[r2SCAN] N on Si's site near the interface of pseudomorphic Si0.75Ge0.25 on Si(001), 2.4 Å into the Si from interface 1, at a site bonded to 4 Si (remark: one site in one model; the same calculation in HSE06 missed its lab check): thermodynamic charge transition level ε(0/-1) referenced to the Si₀.₇₅Ge₀.₂₅ valence band maximum = 0.40 eV
[RPBE + harmonic transition-state theory on rescaled r2SCAN geometries and vibrations] MoP (molybdenum phosphide) (P-6m2), O hopping between interstitial positions, highest-D direction, near-isotropic, exposed to H₂O and H₂ each at 1 bar, Henrian behavior and no compound precipitation assumed (remark: not checked against measurements): log₁₀ of the permeability Φ (atoms m⁻¹ s⁻¹) at 100 °C = -47.9, log₁₀ of the permeability Φ (atoms m⁻¹ s⁻¹) at 400 °C = -17.3, log₁₀ of the permeability Φ (atoms m⁻¹ s⁻¹) at 800 °C = -2.9
[DD-RSH-CAM] ordered In₀.₅Al₀.₅P (P-4m2), Si at the P position (Si_{P}) (remark: this method missed its lab check on levels): E_ZPL (electron capture, initial charge 0) = 1.63 eV, reorganisation energy λ for electron capture by a centre of charge 0 = 0.29 eV, average vibrational quantum for electron capture by a centre of charge 0 = 33 meV, lower limit of the Huang-Rhys parameter for electron capture at q = 0 = 8.8, classical barrier for nonradiative electron capture in the 0 charge state = 1.56 eV, emission maximum assuming radiative electron capture by a center of charge 0 = 1.35 eV
[rev-vdW-DF2//r2SCAN+rVV10] clean Al(111) slab, etch step CF4(g) → CF2 (on 1 Al) + 2 F (each on 1 Al) (CF4 breaking its C-F bond), A = 1.10 nm² per surface cell (remark: not checked against measurements): adsorption energy E_ads prior to reaction, with negative values for exothermic adsorption = -0.13 eV, E(product) − E(separated reactants) = -1.94 eV